DFT results

- free-standing (100) film of 3 cation layers cut from body-centred tetragonal (P42/mnm) AlN, clean slab, indexed to a 5.3 × 5.3 × 3.1 Å bulk cell: r²SCAN+rVV10 (remark: not checked against measurements) diagonal component of the surface stress tensor along the 3.10 Å cell edge (tension positive) -3.15 N/m, transverse surface stress (90° to the 3.10 Å cell axis, tensile > 0) -3.58 N/m, abs. shear surface stress (along the 3.10 Å cell axis) 0.00 N/m